Crystal; Case; Functional; Remark; Result
non-crystalline HfO2 with an areal fluorine density of 6.7 atoms nm⁻²; reaction Ru(dmbd)(CO)3 → Ru(dmbd)(CO)2* + CO (Ru(dmbd)(CO)3 = tricarbonyl(2,3-dimethylbutadiene)ruthenium), 1.19 nm² cell, gas at 10 Pa; transition-state theory on ωB97M-V//r2SCAN+rVV10; "r2SCAN+rVV10 missed its lab check on sticking probabilities; one patch of a glass that a learned potential made; the slab has a lower form"; "Arrhenius activation energy of the reaction from the adsorbed state at 250 °C 1.21 eV; log10[k(250 °C)/s⁻¹] for the adsorbed precursor state reacting 1.6; log10 of the backward rate constant (s⁻¹) at 250 °C 8.0; log10 of the reaction probability at 250 °C -7.0"
a-SiO2 (4.1 OH/nm²); "reaction [C6H5O]* + HfCl4 → Cl* + [C6H5O]HfCl3 at a full inhibitor layer of phenol (bound by phenol + OH* → C6H5O* + H2O; 4.1 per nm²), 1.45 nm² cell, gas at 10 Pa"; transition-state theory on r2SCAN+rVV10; "not checked against measurements; one patch of a glass that a learned potential made; the slab has a lower form; with estimated vibrations"; "Arrhenius activation energy of the reaction from the adsorbed state at 250 °C 2.25 eV; lg(A/s⁻¹) for the forward reaction of the adsorbed reactant, T = 250 °C 11.6; log10[k(250 °C)/s⁻¹] for the adsorbed precursor state reacting -10.1; log10 of the backward rate constant (s⁻¹) at 250 °C -3.0; log10 of the reaction probability at 250 °C -22.4"
pristine TiN(100); "reaction [C3H5O]* + Ru(EtCp)2 → EtCp* + [C3H5O]Ru(EtCp)* (Ru(EtCp)2 = bis(ethylcyclopentadienyl)ruthenium) at a full inhibitor layer of acetone (bound by acetone → C3H5O* + ½ H2; 3.4 per nm²), 1.78 nm² cell, gas at 10 Pa"; transition-state theory on r2SCAN+rVV10; "not checked against measurements; from a constrained structure, not a true saddle; with estimated vibrations"; "Arrhenius activation energy of the reaction from the adsorbed state at 250 °C 4.87 eV; lg(A/s⁻¹) for the forward reaction of the adsorbed reactant, T = 250 °C 13.5; log10[k(250 °C)/s⁻¹] for the adsorbed precursor state reacting -33.4; log10 of the reaction probability at 250 °C -45.9"
bare Ru(0001); "reaction Ru(tmm)(CO)3 → C7H5O3Ru* + H* (by C-H scission; Ru(tmm)(CO)3 = tricarbonyl(trimethylenemethane)ruthenium) at a full inhibitor layer of butyltrihydroxysilane (bound by Si(nBu)(OH)3 → SiC4H11O3* + ½ H2; 5.1 per nm²), less one molecule per cell,, 1.57 nm² cell, gas at 10 Pa"; transition-state theory on r2SCAN+rVV10; "not checked against measurements; an unconfirmed saddle; the reference layer relaxed to a lower form; with estimated vibrations"; "Arrhenius activation energy of the reaction from the adsorbed state at 250 °C 1.06 eV; lg(A/s⁻¹) for the forward reaction of the adsorbed reactant, T = 250 °C 12.5; log10[k(250 °C)/s⁻¹] for the adsorbed precursor state reacting 2.2; log10 of the backward rate constant (s⁻¹) at 250 °C 6.9; log10 of the reaction probability at 250 °C -11.1"